Calculated properties

[harmonic transition-state theory on optB88-vdW//rev-vdW-DF2] reaction Al(C2H5)* → Al* + C2H5* on Al-terminated Al3Ti(110) precovered with 10.7 C per nm², cell cross-section 1.4 nm^2 (remark: the same calculation in rev-vdW-DF2 missed its lab check on clean surfaces' barriers; the surface itself rearranges; the layer has a lower arrangement that the search missed; may include a further rebuilding of the surface): log10 of the rate constant of the forward reaction in s⁻¹ at 200 °C = 3.9, log10 of the rate constant of the forward reaction in s⁻¹ at 300 °C = 5.4, log10 of the rate constant of the forward reaction in s⁻¹ at 400 °C = 6.4
[ωB97M-V/SMD//B3LYP-D4] aqueous Ti-O scission with F⁻ as the etching species (Ti(OH)₃-OTi(OH)₃ cluster for TiO₂), microsolvated with 1 extra explicit H₂O, c(etchant) = 1 mol L⁻¹, new group adds to the metal first (remark: this method missed its lab check; the change with temperature is unreliable; the metal has fewer neighbors than in many solids, so may react far more easily than its film; the metal may hold too few waters; with so few waters the barrier may be far off; ωB97M-V's barriers on metals are below measured ones; forms with a further bridge, which can be much lower, were left out): Gibbs free energy barrier at 80 °C (largest rise from the reactants or any preceding minimum) = 42.5 kJ/mol, base-10 logarithm of the per-bond Eyring rate in s⁻¹ at 80 °C and an etchant concentration of 1 mol L⁻¹ = 6.6
[r2SCAN meta-GGA] amorphous In-Ga oxide (In:Ga = 1:5), Ga atom (bonded to 5 O; 3.78 Å from the defect) at an O vacancy holding one H (charge +1; as H on metal; the missing O was bonded to 1 In and 2 Ga; nearest metals Ga at 1.7 Å, In at 2.1 Å, Ga at 2.3 Å, Ga at 3.2 Å and Ga at 3.4 Å) (remark: such values missed their lab check; a learned potential made the glass): ⁷¹Ga QCC (C_Q) = 14.5 MHz, EFG asymmetry parameter η = 0.25
[RPBE//rev-vdW-DF2] reaction TiCpCl3* → TiCpCl2* + Cl* on Si-terminated C54-TiSi2(111) precovered with 5.1 I per nm², cell cross-section 1.36 nm^2 (remark: it binds differently on the clean surface): transition-state energy relative to that on the clean surface, both referenced to the gas phase = -0.22 eV
[optB88-vdW//rev-vdW-DF2] the reaction RhF6* → RhF5* + F* on Si-terminated MnP-type RhSi(011) (axes b < a < c) precovered with 12.6 H per nm², 1.58 nm² cell (remark: the same calculation in rev-vdW-DF2 missed its lab check on clean surfaces' barriers; any barrier to entering the layer is left out): ETS − E(gas-phase reactant) = -5.26 eV
[PBEsol on r2SCAN+rVV10 geometries] a free-standing (100) film of 6 cation layers cut from antipolar orthorhombic (Pbca) ZrO2, indexed on a 10.1 × 5.3 × 5.1 Å cell, with 1 × (O replaced by NH) on each face per 27 Å² cell (remark: not checked against measurements; the bare film is only metastable): ΔE per O → NH substitution vs. the bare slab (NH₃ in, H₂O out, negative if favorable) = 1.336 eV
[RPBE on r2SCAN geometries] substitutional K on the Ti site in amorphous Ru₅₀Ti₅₀, mean value over the sites sampled (remark: not checked against measurements; a learned potential made the glass; only 1 site gave a value): formation energy of the substitutional atom, bulk K and Ti references = 5.55 eV
[a mean-field microkinetic model on RPBE//rev-vdW-DF2 (worse than guessing on published processes)] tungsten thermal ALD on W(110), precursor W(CO)₆, second reactant O₂, third reactant CH₃OH, doses: 10 Pa for 2 s then 100 Pa for 10 s then 100 Pa for 10 s, with 5 s purges (remark: this model missed its lab check; the model has no sink for the precursor's carbon, so any that stays limits growth; saturation is unsure, as dense layers rebuild the surface; no growth of W; that may be false, as this functional puts deposition too far uphill): net growth per cycle (GPC) of W at 300 °C = 0.00 atoms/nm², net growth per cycle (GPC) of W at 400 °C = 0.00 atoms/nm²
[r2SCAN+rVV10] clean Mo(110), band of the C-H stretch of CH bonded to two C and two Mo (4 modes per cell) at the reacting site after the step RuCp2 → Ru(C5H5)* + C5H5*, supercell cross-section 1.1 nm² (remark: such values missed their lab check in r2SCAN+rVV10; the product may have lower forms): intensity-weighted mean harmonic frequency = 3127 cm⁻¹, anharmonic frequency (Morse estimate) = 2994 cm⁻¹, harmonic vibrational frequency upon H-to-D isotopic substitution = 2305 cm⁻¹
[RPBE//rev-vdW-DF2] the reaction CH3CHNCH3* → CH3CNCH3* + H* on Al-terminated Ni2Al3(10-11) (remark: not checked against measurements): reaction energy with each species adsorbed separately = 0.20 eV
[HSE06+D3(BJ)] O dangling bond backed by one Si near the amorphous SiO₂/monolayer MoS₂ interface, d_int = 0.7 Å (in a-SiO₂, from interface #2) (remark: one site in one model; shallow levels aren't counted; includes a wider rearrangement of the stack; the defect moves or rebonds away from this site): lowest-energy charge state when the Fermi level lies at the monolayer MoS₂ valence-band edge = 1 e, energetically favored charge state for a Fermi energy at the bottom of the conduction band of single-layer MoS₂ = -1 e
[TASK] interstitial O near the interface of HfO2 on Ge(001), 1.1 Å into the Ge from interface 1, the upper (001) face of Ge against HfO2, bonded to 2 Ge at charge +2, bonded to 1 Ge + 1 Hf at charge -2 (remark: one site in one model; a metastable level in HSE06; includes a wider rearrangement of the stack; its rebonding leaves an atom further out short of a bond; not converged with the cell's size; its depth differs with its charge; the same calculation in HSE06 missed its lab check): Et − Ev (-1/-2), Ge = 0.41 eV
[r2SCAN + spin-orbit coupling] Pt₃Ge₂ (space group #63) (remark: not checked against measurements; the lattice has imaginary phonons at 295 K in one or more functionals): G/A (ballistic) across (111) = 0.639 ×10¹⁵ S/m², orientation-averaged ballistic conductance per unit area = 0.541 ×10¹⁵ S/m²
[r2SCAN with HSE06 band edges] inverse spinel Zn₂SnO₄ (space group #91), Ir at the Sn position (remark: such peaks were too low in GaN): PL peak position for radiative hole capture by the 0 charge state = 1.11 eV
[HSE06 hybrid DFT] ordered Ga₀.₁₂₅Al₀.₈₇₅N (space group #8), Na at the Al position, alloy with ordered site occupancy, 2a crystallographic site with 4 adjacent nitrogen atoms, 1.90 Å away on average (remark: a further charge may be stable): highest stable defect charge state = 1 e
[LAK on r2SCAN geometries] amorphous ternary oxide containing indium and gallium in a mole ratio of 3 to 1, O atom (bonded to 4 In; 3.96 Å from the defect) at interstitial H (charge +1; as a hydroxyl; nearest metals Ga at 2.5 Å, In at 2.6 Å, In at 2.9 Å, In at 3.0 Å and In at 3.1 Å) (remark: such values missed their lab check; a learned potential made the glass): C_Q(¹⁷O) = 2.33 MHz
[r2SCAN meta-GGA] V_Ga(H)_2 defect near the interface of an Al₂SiO₅ overlayer on GaN(0001), 3.5 Å into the GaN from its (0001) gallium-face interface with Al₂SiO₅ (interface 1) (remark: one site in one model; one charge is only metastable; includes a wider rearrangement of the stack; an unsure charge correction; the same calculation in HSE06 missed its lab check): +5/+4 CTL relative to the GaN VBM = -0.34 eV
[optB86b-vdW on r2SCAN geometries] NbC (space group #225), Rh at the C position, rich limits from the elemental reference phases or the onset of spontaneous vacancy formation, neglecting secondary compound phases (remark: not checked against measurements): solution energy of Rh under Nb-rich conditions, relative to bulk Rh = 3.27 eV, solution energy of Rh under C-rich conditions, relative to bulk Rh = 3.39 eV
[r2SCAN meta-GGA] a-InGaZnO (In:Ga:Zn = 2:3:1), Ga atom (bonded to 5 O; to 4 O without the defect; 2.47 Å from the defect) at interstitial H (charge -1; as a hydroxyl; nearest metals Ga at 2.5 Å, In at 2.7 Å, Ga at 2.9 Å, In at 2.9 Å and Ga at 3.1 Å) (remark: not checked against measurements; a learned potential made the glass; metals trap two of the electrons, and in HSE06 such forms are almost never as stable as charge +1; without the cell's charged background, about 0.2 eV higher per unit of positive charge; with the core hole its sign may differ): initial-state Ga 1s core-level shift (CLS) from the mean Ga binding energy in the defect-free film = -0.12 eV, initial-state Ga 1s core-level binding energy shift relative to the same atom in the defect-free structure = -0.02 eV
[r2SCAN+rVV10] short-circuited Ta(110)/wurtzite Ga₀.₆₇Sc₀.₃₃N(0001)/Ta(110) capacitor, 8 ML (cation planes), zigzag-chain ordering of the minority cation, bcc Ta coherently strained to the film, one domain (remark: not checked against measurements; the electrode is strained by up to 6.4%; an interface reacted): zero-field surface-normal polarization of the local structure at mid-thickness (layered hexagonal P6₃/mmc phase taken as P = 0) = 115.9 μC/cm2, mid-film strain along the film normal, referenced to bulk with identical in-plane lattice constants = 0.1 %
[PBEsol at r2SCAN's lattice] zinc-blende AlAs (space group F-43m), vacancy of As next to interstitial H, charge 0, C2v symmetry (remark: the cell may be too small; may depend on the cell's size and k-points): average H–Al bond length over 2 bonds to the defect H = 1.835 Å
[r2SCAN meta-GGA] amorphous InGaZnO₄, O atom (bonded to 1 In, 1 Ga and 1 Zn; to 2 In, 1 Ga and 1 Zn without the defect; 3.15 Å from the defect) at an O vacancy holding one H (charge -1; as H on metal; the missing O was bonded to 1 In, 1 Ga and 1 Zn; nearest metals Zn at 1.7 Å, In at 1.9 Å, Ga at 2.3 Å, Ga at 2.6 Å and Ga at 3.1 Å) (remark: not checked against measurements; a learned potential made the glass; it may ionize in a larger cell; metals trap two of the electrons, and in HSE06 such forms are almost never as stable as charge +1; without the cell's charged background, about 0.2 eV higher per unit of positive charge; with the core hole its sign may differ): initial-state O 1s core-level shift (CLS) from the mean O binding energy in the defect-free film = -0.31 eV, initial-state O 1s core-level binding energy shift relative to the same atom in the defect-free structure = -0.33 eV
[PW6B95-D3(BJ)//ωB97X-D3(BJ)] complex of Al(N(CH₃)₂)2(CH₃S) with HN(CH₃)₂ formed in the gas-phase protolysis of Al(N(CH₃)₂)3 by CH₃SH, singlet state (remark: not checked against measurements): relative enthalpy ΔH at 298 K (isolated reactants taken as zero) = -132.0 kJ/mol
[ωB97M-V//ωB97X-D3(BJ)] gaseous RhCp(vtms), name: (cyclopentadienyl)(vinyltrimethylsilane)rhodium: C 2p character of the orbital vacated on vertical ionization = 51 %, Rh 4d character of the orbital vacated on vertical ionization = 43 %, rms radius of the hole orbital for vertical ionization = 2.0 Å
[harmonic transition-state theory on rev-vdW-DF2] surface reaction MoP(PF₃)₄(ads) → MoP(PF₃)₃(ads) + PF₃(ads) on Mo/N-terminated β-Mo₂N(001) (remark: this method missed its lab check on barriers; the barrier may be too low, as DFT didn't follow the whole path; an earlier saddle may be higher): log10 of the backward rate constant in site⁻¹ s⁻¹ at 300 °C and unit coverages = 0.6
[ωB97M-V/SMD//B3LYP-D4 with 12 explicit outer waters] [Au(C₃H₄N₂)₂]⁺ dissolved in water, linear, singlet, ligand bound by 2 ring N, protonated at ring N ×2; ligand, in any protonation state: pyrazole: total outer-water charge (IAO) = 0.16 e
[ωB97M-V/C-PCM//B3LYP-D4] aqueous oxidation of the Si-As bond of SiH2(OH)-AsH2 (a cluster model of arsenic-doped silicon) by H2O2 with F⁻, microsolvated by 3 additional waters, 1 M etchant with its components preassociated, oxidation via a stepwise route (remark: this method missed its lab check): Gibbs free energy of the product complex relative to the separated reactants at 25 °C = -368.0 kJ/mol
[r2SCAN meta-GGA] VN (space group #187), bound Cl–vacancy pair, with the vacancy on the N site,, Cl with 6 V and 8 N neighbors (remark: not checked against measurements; the lowest interstitial has a host atom off its site, which may take a high barrier to reach; in the undisturbed crystal it would dissolve less, bind to vacancies much more strongly and perhaps move faster; the small cell strains the interstitial, raising its energy): interstitial Cl–vacancy binding energy without zero-point correction (positive = attractive) = 8.23 eV, ZPE-corrected binding energy of interstitial chlorine to the vacancy (positive for attraction) = 8.23 eV
[LAK on r2SCAN geometries] amorphous In-Ga-Zn oxide (In:Ga:Zn = 1:3:2), O atom (bonded to 1 In, 1 Ga and 2 Zn at 1.81 to 2.48 Å), defect-free, quenched sample 8 (remark: such values missed their lab check; a learned potential made the glass): C_Q(¹⁷O) = -2.47 MHz
[r2SCAN meta-GGA] bixbyite In2O3 (space group Ia-3), Mo on In's site next to interstitial O, charge 0, C1 symmetry, local vibrational mode: the 4th highest of 6, mostly of atoms other than the defect's O (remark: may lie within the host's longitudinal optical band): fractional contribution to the kinetic energy of the mode from one oxygen atom located 2.49 Å from the defect oxygen = 0.26, squared amplitude of the normalized mass-weighted eigenvector on a nearby O atom (larger value of 2 such atoms) = 0.12, fractional contribution of the defect's oxygen atom to the kinetic energy of the mode = 0.07, fractional contribution of a nearby oxygen atom to the kinetic energy of the mode (lesser of 2 such contributions) = 0.07, fractional contribution to the kinetic energy of the mode from one oxygen atom located 2.39 Å from the defect oxygen = 0.06, fractional contribution to the kinetic energy of the mode from one oxygen atom located 2.31 Å from the defect oxygen = 0.05
[binary-encounter-Bethe (BEB) theory on G0W0 levels//ωB97X-D3(BJ)] gaseous WOBr2, name: dibromooxotungsten (remark: not checked against measurements; a ground state's spin is unsure): Maxwellian-averaged ionization rate coefficient at an electron temperature of 2 eV = 4.5e-16 m³/s, Maxwellian-averaged ionization rate coefficient at an electron temperature of 3 eV = 3.7e-15 m³/s, Maxwellian-averaged ionization rate coefficient at an electron temperature of 5 eV = 2.3e-14 m³/s, Maxwellian-averaged ionization rate coefficient at an electron temperature of 10 eV = 1.1e-13 m³/s
[ωB97M-V//ωB97X-D3(BJ)] gaseous BMe3(PMe3), name: trimethyl(trimethylphosphine)boron: P 3p character of the orbital vacated on vertical ionization = 30 %, C 2p character of the orbital vacated on vertical ionization = 29 %, H 1s character of the orbital vacated on vertical ionization = 17 %, B 2p character of the orbital vacated on vertical ionization = 15 %, P 3s character of the orbital vacated on vertical ionization = 6 %, rms radius of the hole orbital for vertical ionization = 2.1 Å